Calculated properties

We ran r2SCAN meta-GGA on AlP (F-43m) with Zn on 3.12% of the Al sites (7.6×10²⁰ cm⁻³) (periodic array of neutral dopants, at the undoped r2SCAN lattice) (remark: not checked against measurements) and found that its average relative change in lattice parameter for an unconstrained cell is -0.014 %, its ratio of linear lattice strain to dopant concentration, ε/N is -0.19 Å³ and its calculated band gap change due to dopant-induced lattice strain alone is -0.001 eV.
When an O atom (bonded to 1 In and 3 Zn; 3.35 Å from the defect) at an O vacancy (charge 0; the missing O was bonded to 1 In and 2 Zn; nearest metals Zn at 1.7 Å, In at 1.8 Å, Zn at 2.3 Å, Zn at 3.4 Å and Zn at 3.5 Å) in amorphous In-Zn oxide (In:Zn = 1:1) is calculated with LAK on r2SCAN geometries (remark: such values missed their lab check; a learned potential made the glass; the structure isn't a minimum in HSE06), the ¹⁷O quadrupolar coupling constant C_Q is -1.46 MHz.
When the cleavage of CHOH* into COH* and H* on the Al/Cu-terminated (101) surface of θ-phase CuAl2 is calculated with rev-vdW-DF2, the breaking C-H bond distance at the TS is 1.82 angstrom, the ν_imag of the transition state (magnitude, slab frozen) is 517 cm⁻¹, the transition-state net Bader charge of the adsorbate is -1.38 e and the ΔE_ZPE‡ for the forward reaction is -0.15 eV.
When the reaction RhCl3* + Si* → RhCl2* + SiCl* on Si-terminated MnP-type RhSi(011) (axes b < a < c) precovered with 12.6 Si per nm² (cell cross-section 1.58 nm^2) is calculated with harmonic transition-state theory on r2SCAN+rVV10//rev-vdW-DF2 (remark: the same calculation in rev-vdW-DF2 missed its lab check on clean surfaces' barriers; the surface itself rearranges; the layer rearranges into a higher form than its reference, and a lower one may exist; it may split as it lands; the barrier may be too high, as the path starts above the reactants' lowest state; the search may have missed a lower arrangement of the layer; may be too fast, as any rise to the separated fragments isn't counted; further bonds break past the saddle), the log10 of the site-normalized forward rate constant in s⁻¹ at unit coverages, 200 °C is -12.6, the log10 of the site-normalized forward rate constant in s⁻¹ at unit coverages, 300 °C is -8.1 and the log10 of the site-normalized forward rate constant in s⁻¹ at unit coverages, 400 °C is -5.0.
We ran r2SCAN+rVV10 on S_O near the interface of monolayer MoS2 capped with amorphous SiO2 (d = 2.5 Å from interface 2 into a-SiO2, local coordination 2 × Si) (remark: one site in one model; shallow levels aren't counted) and found that its charge state of lowest formation energy for EF from Ev to Ec of monolayer MoS2 is 0.00 e.
We ran r2SCAN ΔSCF on r2SCAN+rVV10 geometries on a C atom (in C2H5O; bonded to 2 H, O and C) of the adsorbed product of the step OH* + EtOH → OEt* + H2O on TiO2(001) (anatase, hydroxylated, terminal OH at 4.7 nm⁻²) (surface coverage 0.78 nm⁻²) (remark: the real surface's full reconstruction is left out; the product may have lower forms) and found that its binding energy Eb of the carbon 1s level with respect to the vacuum level of the surface without adsorbates (calibrated to one measured line) is 291.70 eV.
When a free-standing (001) film of 6 cation layers cut from polar orthorhombic (Pca21) Hf0.5Zr0.5O2 (polar axis c, Hf and Zr in alternate planes, 1×2 cell, with 2 × (OH⁻ added on the positive face and H⁺ added on the negative face), doped with 2 Sm for Hf and 1 O vacancy per 53 Å² cell, dopants in the outermost cation layer at the polarization's positive face) is calculated with one-shot HSE06 on r2SCAN+rVV10 orbitals and geometries (remark: not checked against measurements; includes a lasting rearrangement of the host; sensitive to the arrangement of H; the k-mesh can miss a band edge; 4f levels left out), the ionization potential of the positively poled surface is 7.01 eV, the IP on the negative side of the polarization is 6.32 eV, the electron affinity of the positive polar surface is 2.01 eV, the electron affinity (negative polarization face) is 1.32 eV and the calculated energy gap (counting any surface states) is 5.01 eV.
We ran r2SCAN ΔSCF on the F_i–Ba_Hf center in monoclinic HfO2 (charge -1, on the O site with 3 Hf at 2.04 to 2.14 Å, atom: O with 1 O at 1.49 Å, 3 Hf at 2.11 to 2.84 Å and 1 Ba at 2.70 Å, part of the defect) (remark: such values missed their lab check) and found that its O 1s BE shift referenced to the mean over O sites in the pristine host is 1.82 eV, its initial-state contribution to the O 1s core-level shift relative to the average over O sites in the perfect crystal is 1.78 eV and its screening contribution to the O 1s binding-energy shift vs. the oxygen site average in the pristine crystal is 0.04 eV.